Computed values

With DFT-r2SCAN, we obtain for a NiGa contact to GaAs(110) an interfacial energy γ of 0.986 J m⁻². With r2SCAN+rVV10 with HSE06 band edges, we obtain for P63/mmc Ru(10-11) on top of R3c LiTaO3(11-20) (remark: this method failed a lab check: a barrier's change between two metals on one substrate) an electron Schottky barrier of 1.52 eV and a hole Schottky barrier of 3.73 eV. With r2SCAN+rVV10 with HSE06 band edges, we obtain for monolayer PtS2 stacked on monolayer Mo0.25W0.75Se2 a ΔE_c (PtS2 relative to Mo0.25W0.75Se2) of -0.598 eV. With r2SCAN+rVV10, we obtain for the P63mc CdS(10-10)/P63mc CdSe(10-10) interface an ideal work of separation (W_sep) of 0.929 J m⁻², a minimum atom–atom distance between film and substrate of 2.55 Å and a potential step due to the interface dipole of -0.123 eV.